DFT results

With PET-OMat-S (machine-learned potential), we obtain for Pb2CdS2Se in P-3m1 a Hill-averaged shear modulus GH of 18.80 GPa, a Young's modulus E in the Hill approximation of 50.56 GPa, a C11 of 74.30 GPa, a C12 of 44.48 GPa, a C13 of 42.07 GPa and a C33 of 82.56 GPa. Calculations on Rb2Ag2TiSe4 in C222 with optB88-vdW yield a Hill-averaged shear modulus GH of 11.81 GPa, a Young's modulus E in the Hill approximation of 30.53 GPa, a ν (Hill average) of 0.293, a longitudinal wave speed cL in a polycrystal of 2.928 km s⁻¹, a vt (polycrystal) of 1.585 km s⁻¹ and a Debye temperature (elastic) of 170.5 K. Calculations on ordered Hf0.2Zr0.8S0.6Se1.4 in P3m1 with rVV10 yield a Hill-averaged shear modulus GH of 23.00 GPa, a Young's modulus E in the Hill approximation of 57.06 GPa, a C11 of 114.4 GPa, a C12 of 25.27 GPa and a C13 of 11.62 GPa. Calculations on Nb3Ta2Mo2 in R-3m with PET-OMAD-S (machine-learned potential) yield a Hill-averaged shear modulus GH of 47.93 GPa, a Young's modulus E in the Hill approximation of 132.3 GPa, a C11 of 240.1 GPa, a C12 of 152.1 GPa, a C13 of 155.3 GPa and a C33 of 245.6 GPa. With PET-OMat-S (machine-learned potential), we obtain for VTl2F4 in I4/mmm a Hill-averaged shear modulus GH of 8.74 GPa, a Young's modulus E in the Hill approximation of 24.49 GPa, a C11 of 92.77 GPa, a C12 of 22.78 GPa, a C13 of 24.42 GPa and a C33 of 52.78 GPa. With PBEsol, we obtain for LaMgAsO in P4/nmm a Hill-averaged shear modulus GH of 39.89 GPa, a Young's modulus E in the Hill approximation of 100.1 GPa, a C11 of 149.7 GPa, a C12 of 35.59 GPa and a C13 of 41.97 GPa. With PBEsol, we obtain for PdS in P4_2/mmc a Hill-averaged shear modulus GH of 20.20 GPa, a Young's modulus E in the Hill approximation of 57.27 GPa, a C11 of 156.4 GPa, a C12 of 56.73 GPa, a C13 of 113.7 GPa and a C33 of 249.4 GPa. Calculations on FeNi2Ag in R-3m with PET-OMat-S (machine-learned potential) yield a Hill-averaged shear modulus GH of 49.56 GPa, a Young's modulus E in the Hill approximation of 133.6 GPa, a C11 of 229.8 GPa, a C12 of 117.2 GPa, a C13 of 93.16 GPa and a C33 of 248.8 GPa. With PET-OMAD-S (machine-learned potential), we obtain for YGaN2 in P-4m2 a Hill-averaged shear modulus GH of 31.79 GPa, a Young's modulus E in the Hill approximation of 88.48 GPa, a C11 of 240.2 GPa, a C12 of 71.77 GPa, a C13 of 106.3 GPa and a C33 of 177.8 GPa. Calculations on BaAl2AgSi in I4mm with PET-OMAD-S (machine-learned potential) yield a Hill-averaged shear modulus GH of 39.54 GPa, a Young's modulus E in the Hill approximation of 97.89 GPa, a C11 of 101.7 GPa, a C12 of 41.92 GPa, a C13 of 43.87 GPa and a C33 of 97.28 GPa. With PET-OMat-S (machine-learned potential), we obtain for Cu2ZnTiS2Se2 in Fmm2 a Hill-averaged shear modulus GH of 18.72 GPa, a Young's modulus E in the Hill approximation of 51.56 GPa, a ν (Hill average) of 0.377, a longitudinal wave speed cL in a polycrystal of 4.528 km s⁻¹, a vt (polycrystal) of 2.014 km s⁻¹ and a Debye temperature (elastic) of 246.1 K. With PET-OMat-S (machine-learned potential), we obtain for CdAu5Al in P4/mmm a Hill-averaged shear modulus GH of 23.10 GPa, a Young's modulus E in the Hill approximation of 64.65 GPa, a C11 of 134.2 GPa, a C12 of 82.89 GPa, a C13 of 97.37 GPa and a C33 of 146.4 GPa. With PET-OMat-S+D3(BJ) (machine-learned potential), we obtain for SrCa2N2 in P-3m1 a Hill-averaged shear modulus GH of 32.89 GPa, a Young's modulus E in the Hill approximation of 85.06 GPa, a C11 of 127.1 GPa, a C12 of 51.17 GPa, a C13 of 50.99 GPa and a C33 of 76.49 GPa. Calculations on Ba2SrIn4O9 in R32 with PBEsol yield a Hill-averaged shear modulus GH of 41.39 GPa, a Young's modulus E in the Hill approximation of 111.0 GPa, a C11 of 196.4 GPa, a C12 of 97.15 GPa, a C13 of 60.30 GPa and a C33 of 214.8 GPa. Calculations on Mo2Ru4CuAl in R-3m with MACE-MPA-0 (machine-learned potential) yield a Hill-averaged shear modulus GH of 71.78 GPa, a Young's modulus E in the Hill approximation of 198.5 GPa, a C11 of 431.6 GPa, a C12 of 234.3 GPa, a C13 of 183.8 GPa and a C33 of 467.4 GPa. Calculations on Al5InAs6 in P-31m with PET-OMAD-S (machine-learned potential) yield a Hill-averaged shear modulus GH of 22.52 GPa, a Young's modulus E in the Hill approximation of 61.96 GPa, a highest zone-center phonon frequency of the computed cell of 329.6 cm-1, an enthalpy of mixing ΔH_mix from the P63/mmc end members AlAs and InAs of 27.74 meV/atom, a ν (Hill average) of 0.375 and a longitudinal wave speed cL in a polycrystal of 4.698 km s⁻¹. With PET-OMAD-S (machine-learned potential), we obtain for CaYAsS in R3m a Hill-averaged shear modulus GH of 42.77 GPa, a Young's modulus E in the Hill approximation of 105.4 GPa, a C11 of 120.5 GPa, a C12 of 36.10 GPa, a C13 of 41.58 GPa and a C33 of 110.6 GPa. With PBE0, we obtain for CsLiCuAgBr4 in C2 a Hill-averaged shear modulus GH of 3.05 GPa, a Young's modulus E in the Hill approximation of 8.10 GPa, a highest zone-center phonon frequency of the computed cell of 303.8 cm-1, an enthalpy of mixing ΔH_mix from the I222 end members CsLiCu2Br4 and CsLiAg2Br4 of 0.975 meV/atom, a ν (Hill average) of 0.327 and a longitudinal wave speed cL in a polycrystal of 1.763 km s⁻¹. With PBEsol, we obtain for K2AuBi in Cmcm a Hill-averaged shear modulus GH of 7.58 GPa, a Young's modulus E in the Hill approximation of 19.76 GPa, a ν (Hill average) of 0.304, a longitudinal wave speed cL in a polycrystal of 2.142 km s⁻¹ and a vt (polycrystal) of 1.138 km s⁻¹. Calculations on LuMn2O6 in P-31m with SevenNet-0 (machine-learned potential) yield a Hill-averaged shear modulus GH of 63.51 GPa, a Young's modulus E in the Hill approximation of 166.3 GPa, a C11 of 254.2 GPa, a C12 of 114.7 GPa, a C13 of 103.9 GPa and a C33 of 177.4 GPa. Calculations on AlGeSe in R-3m with PET-OMat-S+D3(BJ) (machine-learned potential) yield a Hill-averaged shear modulus GH of 20.85 GPa, a Young's modulus E in the Hill approximation of 52.16 GPa, a C11 of 98.61 GPa, a C12 of 29.09 GPa, a C13 of 13.16 GPa and a C33 of 40.66 GPa. Calculations on WAg5 in R32 with EAM (force field) yield a Hill-averaged shear modulus GH of 36.21 GPa, a Young's modulus E in the Hill approximation of 98.03 GPa, a C11 of 164.3 GPa, a C12 of 97.53 GPa, a C13 of 69.90 GPa and a C33 of 202.8 GPa. Calculations on ordered In0.8Ga0.2N in I-4 with PET-MAD-S 1.6 (machine-learned potential) yield a Hill-averaged shear modulus GH of 62.44 GPa, a Young's modulus E in the Hill approximation of 164.0 GPa, a C11 of 213.3 GPa, a C12 of 101.8 GPa, a C13 of 124.8 GPa and a C33 of 190.9 GPa. With PBEsol, we obtain for Zr3Rh2AuAl3 in P-62m a Hill-averaged shear modulus GH of 61.05 GPa, a Young's modulus E in the Hill approximation of 161.9 GPa, a C11 of 246.4 GPa, a C12 of 97.51 GPa, a C13 of 136.1 GPa and a C33 of 170.6 GPa.